- tetragonal KCdSb (P4/nmm), neutral interstitial Sb, 48-atom cell: DFT-PBEsol (remark: doubtful: a reported test of magnetic order or of stability may not show what is said of it) largest shift of a host atom 1.344 Å
- CuPt-ordered GaAs₀.₅Sb₀.₅ (R3m), neutral interstitial Li atom, 52-atom cell: DFT-r2SCAN largest shift of a host atom 0.126 Å
- monoclinic LaYNb₂O₈ (C2), neutral interstitial La, 24-atom cell: DFT-PBEsol largest shift of a host atom 0.400 Å
- hexagonal NbWS₄ (P-6m2), neutral interstitial O atom, 24-atom cell: PBE+D3(BJ) largest shift of a host atom 0.340 Å
- orthorhombic HfGeTe₄ (Cmc2₁), neutral interstitial Ge, 36-atom cell: PBE+D3(BJ) largest shift of a host atom 0.241 Å
- WCu (P4/mmm), neutral H interstitial, 32-atom cell: DFT-PBE largest shift of a host atom 0.088 Å
- rhombohedral BiScAl₂O₆ (R3), neutral interstitial Li atom, 40-atom cell: DFT-r2SCAN largest shift of a host atom 1.144 Å
- orthorhombic ordered Ge₁.₅Si₁.₅N₄ (Imm2), neutral interstitial N, 28-atom cell: DFT-PBEsol largest shift of a host atom 0.489 Å
- orthorhombic SnSi₂C₃ (Imm2), neutral C vacancy defect (4-fold site), 30-atom cell: DFT-PBE largest shift of a host atom 0.215 Å
- Si2N2O (Cmc21), neutral Li interstitial, 30-atom cell: DFT-PBEsol largest shift of a host atom 0.262 Å
- Os (P63/mmc), neutral C interstitial, 36-atom cell: DFT-PBEsol largest shift of a host atom 0.108 Å
- orthorhombic antimony telluride (Pnma), neutral interstitial Sb, 40-atom cell: PBE+D3(BJ) largest shift of a host atom 0.603 Å
- BaSrCl4 (P4/mmm), neutral Cl interstitial, 24-atom cell: DFT-PBEsol largest shift of a host atom 0.121 Å
- rocksalt tantalum carbide, neutral interstitial N atom, 32-atom cell: DFT-PBE largest shift of a host atom 0.255 Å
- BC2As (Pmm2), neutral B vacancy, under +1% of biaxial strain in the (100) plane, 32-atom cell: DFT-PBEsol largest shift of a host atom 0.242 Å
- tetragonal ordered ZrGe₀.₅Si₀.₅O₄ (I-4), neutral O vacancy defect (next to 1 Ge), 24-atom cell: DFT-PBE largest shift of a host atom 0.365 Å
- ZrTe2 (P-3m1), neutral Zr interstitial, under +1% of biaxial strain in the (0001) plane, 27-atom cell: PBE+D3(BJ) largest shift of a host atom 0.146 Å
- tetragonal KTlI₂ (P4/mmm), neutral interstitial Cu atom, 32-atom cell: DFT-PBE largest shift of a host atom 0.469 Å
- Sr3VRuO7 (I4mm), neutral H interstitial, 24-atom cell: DFT-PBE largest shift of a host atom 0.299 Å
- monoclinic tungsten trioxide (P2₁/c), neutral O vacancy defect (site 6 of 6), 32-atom cell: DFT-r2SCAN largest shift of a host atom 0.239 Å
- monoclinic ordered YSc₁.₅Al₀.₅N₃ (C2/m), neutral interstitial N, 36-atom cell: DFT-PBE largest shift of a host atom 0.834 Å
- 6H-zinc sulfide, neutral interstitial Zn, 36-atom cell: DFT-PBE largest shift of a host atom 0.139 Å
- rhombohedral BiMn₂SbO₆ (R3), neutral interstitial Cu atom, 30-atom cell: DFT-PBEsol largest shift of a host atom 0.719 Å
- tetragonal dihafnium silicide (I4/mcm), neutral interstitial H atom, 24-atom cell: DFT (LDA) largest shift of a host atom 0.053 Å